{"formula": "monoclinic HfO2(010) between TiN(001) electrodes with 3.7 more O per nm²", "case": "Ti atom (bonded to 6 N at 1.87 to 2.42 Å and 1 O at 2.10 Å; bonded to the added N; 0.3 Å outside the electrode's outer plane) at interstitial N (1.7 Å into the monoclinic HfO2(010) from the electrode's outer plane) in a stack", "xc": "PBEsol ΔSCF on r²SCAN geometries", "remark": "atoms' shifts narrowly missed their lab check; one small model of the interface; includes a wider rearrangement of the stack", "defect-induced shift in the Ti 2p binding energy of the same atom [eV]": 0.09, "initial-state term of ΔE_B(Ti 2p) relative to the same atom in the defect-free model [eV]": -0.18, "final-state term of ΔE_B(Ti 2p) relative to the same atom in the defect-free model [eV]": 0.27}